First-principles data

U$_4$Os$_7$Ge$_6$ in Im$\bar{3}$m; DFT (r2SCAN); number of 4s electrons per germanium atom in filled states: 1.2; occupied Ge 4s band center relative to the Fermi level: -9.43 eV; number of 4p electrons per germanium atom in filled states: 2.6; occupied Ge 4p band center relative to the Fermi level: -3.78 eV
TaMnNiPt in Pmmm; DFT (r2SCAN); number of 5d electrons per platinum atom in filled states: 8.9; occupied Pt 5d band center relative to the Fermi level: -4.65 eV
LaMg$_3$Cu in P2$_1$/m; DFT (r2SCAN); number of 5d electrons per lanthanum atom in filled states: 2.9; occupied La 5d band center relative to the Fermi level: -1.75 eV; number of 4f electrons per lanthanum atom in filled states: 0.2; occupied La 4f band center relative to the Fermi level: -1.28 eV; number of 3d electrons per copper atom in filled states: 9.8; occupied Cu 3d band center relative to the Fermi level: -3.25 eV
Y$_2$NiPtSi$_4$ in Amm2; DFT (r2SCAN); number of 4d electrons per yttrium atom in filled states: 2.2; occupied Y 4d band center relative to the Fermi level: -2.90 eV; number of 3d electrons per nickel atom in filled states: 8.9; occupied Ni 3d band center relative to the Fermi level: -2.72 eV; number of 5d electrons per platinum atom in filled states: 8.9; occupied Pt 5d band center relative to the Fermi level: -4.85 eV